compound; space group; method; result
ZnZr5Sb3; P63/mcm, hexagonal; r²SCAN; "average Bader charge of Zr 1.15 e; average Bader charge of Zn -1.06 e; average Bader charge of Sb -1.56 e"
PCl5; C2/m; r²SCAN+rVV10; "average Bader charge of P 2.63 e; average Bader charge of Cl -0.53 e"
V5Ti3MgO16; P1, triclinic; r²SCAN+U; "average Bader charge of Mg 1.76 e; average Bader charge of Ti 2.35 e; average Bader charge of V 2.08 e; average Bader charge of O -1.20 e"
Mn5HgCl12; C2/m, monoclinic; r²SCAN+U+rVV10; "average Bader charge of Hg 0.94 e; average Bader charge of Mn 1.45 e; average Bader charge of Cl -0.68 e"